Simulation summary

wolframite-type scandium orthoniobate
functional: GGA-PBEsol
θD from elastic constants: 543.1 K

CdSnSe in P3m1
functional: LDA
θD from elastic constants: 200.5 K

Mg4SeO3 in Pm-3m
functional: PET-OMAD-S (machine-learned potential)
θD from elastic constants: 639.8 K

Rb2NbSeCl5 in I4mm
functional: GGA-PBEsol
θD from elastic constants: 152.2 K

MgCd2Zn3Se6 in P3m1
functional: GGA-PBEsol
θD from elastic constants: 225.4 K

Sr2ZnO2Cl2 in I4/mmm
functional: BLYP
θD from elastic constants: 311.7 K

TlMgScCl6 in P312
functional: GGA-PBEsol
θD from elastic constants: 178.9 K

AuZn2AlTe4 in I-42m
functional: GGA-PBEsol
θD from elastic constants: 204.6 K

NaTl4Br3I2 in C2/m
functional: HSE
θD from elastic constants: 98.58 K

ScSeF in P4/nmm
functional: GGA-PBEsol
θD from elastic constants: 440.7 K

CdBe4Te5 in I-4m2
functional: GGA-PBEsol
θD from elastic constants: 276.6 K

Sr5Ca3Ru2N8 in P1
functional: SevenNet-0 (machine-learned potential)
θD from elastic constants: 253.0 K

lanthanum hafnium oxide in C2/m
functional: MACE-MPA-0 (machine-learned potential)
θD from elastic constants: 260.5 K

Y6P3TeSe2 in C2/m
functional: GGA-PBEsol
θD from elastic constants: 361.5 K

Hf2WPt in Fm-3m
functional: GGA-PBEsol
θD from elastic constants: 285.7 K

Sc2HfO5 in C2/c
functional: GGA-PBEsol
θD from elastic constants: 518.3 K

SrPtP2 in P2/m
functional: GGA-PBEsol
θD from elastic constants: 293.3 K

TaZrMo2P4 in Pmm2
functional: HSE
θD from elastic constants: 542.2 K

HfPtGa in P-6m2
functional: GGA-PBEsol
θD from elastic constants: 293.2 K

RbMg4Sb3 in P4/mmm
functional: GGA-PBEsol
θD from elastic constants: 189.7 K

W2GeP in P4mm
functional: GGA-PBEsol
θD from elastic constants: 457.7 K

TiWC in Cm
functional: GGA-PBEsol
θD from elastic constants: 517.9 K

Rh3AsP in I212121
functional: PET-MAD-S 1.6 (machine-learned potential)
θD from elastic constants: 268.0 K

TiAg2 in P6/mmm
functional: BEEF-vdW
θD from elastic constants: 254.0 K

In2GaAl2Sb5 in Imm2
functional: PET-OMat-S (machine-learned potential)
θD from elastic constants: 224.1 K

Mg5S2Se2Te in R3m
functional: GGA-PBEsol
θD from elastic constants: 250.6 K

In6N2P2SbAs in P1
functional: PET-MAD-S 1.6 (machine-learned potential)
θD from elastic constants: 274.3 K

TaNbVW in F-43m
functional: GGA-PBEsol
θD from elastic constants: 286.5 K

RhCu5 in Cmmm
functional: HSE
θD from elastic constants: 323.0 K

Li2BaSrSb2 in P-3m1
functional: AM05
θD from elastic constants: 251.3 K

FrPtH in Cmcm
functional: GGA-PBEsol
θD from elastic constants: 109.9 K

SnGeSi4 in Imm2
functional: PET-OMAD-S (machine-learned potential)
θD from elastic constants: 376.0 K